First-principles data

formula; space group; system; method; remark; result; measured
(110)-oriented HfGeTe₄ surface; Cmc2₁, #36; 7.7 Å thin film; HSE06@PBE; -; ionisation energy 5.13 eV; -
corundum-type In2O3; R-3c; -; BLYP; doubtful: it includes the strain energy of another functional's geometry; formation enthalpy -1.52 eV per atom; formation enthalpy = -925.92 kJ/mol (α, 298 K)
BaSn; Cmcm; (001) surface, 9.5 Å film; GGA-PBE; -; specific surface energy 0.51 J m-2; -
Cu₂AlGaS₄ (copper aluminum gallium sulfide); I4̄, #82; neutral Cu-site vacancy (V_Cu) (site 2 of 2), 32 atoms/cell; r2SCAN meta-GGA; doubtful: the moment doesn't fit the electron count, so bands are partly filled on this k-mesh; "net magnetic moment of the simulation cell (spin only) 0.805 μB; highest spin moment of any atom 0.086 μB"; -
ScGa3N4; Pm-3m; -; GGA-PBEsol; -; V/N 10.0 Å3/atom; -
Pt2GeSi; Pmc21; (010) surface, 12.0 Å film; GGA-PBEsol; -; "mean nearest-neighbour distance 2.405 Å; extent of the slab's atomic coordinates along the surface normal 10.53 Å; min. internuclear distance 2.329 Å"; -
MnNiTe2; R-3m; (11-20) surface, 7.6 Å film; AM05; doubtful; net magnetic moment μ 0.85 μ_B/atom; -
TaV₄Mo intermetallic; F4̄3m, #216; neutral vanadium on the Ta site, 24-atom simulation cell, with respect to the elemental phases; SevenNet-0 (machine-learned potential); -; E_f 0.97 eV; -